Crystal & Symmetry & Case & Method & Remark & Result \\
\hline
L12 trinickel aluminide(311) & - & slab thickness = 5.3 Å & LDA & - & electronic DOS in a window of about ±0.2 eV centered on the Fermi energy 1.178 states/eV per atom; spin polarization near EF -35.67 %; max. atomic spin moment ms 0.389 Bohr magnetons \\
Y3RhPd2Sn3(10-10) & P-62m & slab thickness = 13.0 Å & LDA & - & electronic DOS in a window of about ±0.2 eV centered on the Fermi energy 0.554 states/eV per atom \\
Au8InSn2 & C2/m & (001) surface, 12.9 Å film & HSE06 & - & electronic DOS in a window of about ±0.2 eV centered on the Fermi energy 0.241 states/eV per atom \\
Rh2Sn & Pnma & (001) surface, 8.0 Å film & PBEsol & - & electronic DOS in a window of about ±0.2 eV centered on the Fermi energy 1.080 states/eV per atom \\
Nb3Al2 & P4/mbm & - & WC & - & electronic DOS in a window of about ±0.2 eV centered on the Fermi energy 0.410 states/eV per atom \\
NiCu2(0001) & P-3m1 & slab thickness = 18.4 Å & MS-B86bl & - & electronic DOS in a window of about ±0.2 eV centered on the Fermi energy 0.597 states/eV per atom \\
BaPdAg2In4(10-10) & R-3m & slab thickness = 5.4 Å & PBEsol & - & electronic DOS in a window of about ±0.2 eV centered on the Fermi energy 0.469 states/eV per atom \\
Ag5SnSe6(010) & C2/m & slab thickness = 17.3 Å & PBEsol & - & electronic DOS in a window of about ±0.2 eV centered on the Fermi energy 0.471 states/eV per atom \\
ordered Sr0.5Ca0.5NbO3 & I-42m & - & r2SCAN+rVV10 & - & electronic DOS in a window of about ±0.2 eV centered on the Fermi energy 0.285 states/eV per atom \\
Mg6AuBi2(10-10) & P-62m & slab thickness = 19.8 Å & PBEsol & - & electronic DOS in a window of about ±0.2 eV centered on the Fermi energy 0.188 states/eV per atom \\
Ni3Ga2Al & P4/mmm & (110) surface, 4.0 Å film & PBEsol & doubtful & electronic DOS in a window of about ±0.2 eV centered on the Fermi energy 0.653 states/eV per atom \\
ZrTiN & Pmn21 & (100) surface, 7.9 Å film & r2SCAN & - & electronic DOS in a window of about ±0.2 eV centered on the Fermi energy 0.820 states/eV per atom \\